crystal	symmetry	system	method	result
Sr2PtPd3	R-3m	nickel dopant on a platinum site (Ni(Pt)), on 1 of 4 sublattice sites	r²SCAN	lattice constant a 5.559 Å; lattice constant c 13.40 Å; mean distance from the doped site to its 6 nearest neighbours 2.678 Å; change in volume per atom -0.934 %
chalcopyrite zinc silicon arsenide	I-42d	cobalt dopant on a zinc site (Co(Zn)), on 1 of 8 sublattice sites	r²SCAN	lattice constant a 5.601 Å; lattice constant c 10.90 Å; mean distance from the doped site to its 4 nearest neighbours 2.392 Å; change in volume per atom -0.486 %
SrNi2In2	C2/m	-	r²SCAN	lattice constant a 10.72 Å; lattice constant b 4.128 Å; lattice constant c 4.985 Å; density 6.758 g/cm³; mean distance to the nearest neighbour 2.625 Å; β of the conventional cell 104.4 °
TlNiO3 (thallium nickelate)	Pnma	-	r²SCAN	lattice constant a 5.351 Å; lattice constant b 7.568 Å; lattice constant c 5.238 Å; density 9.742 g/cm³; mean distance to the nearest neighbour 2.004 Å; shortest distance between two atoms 1.943 Å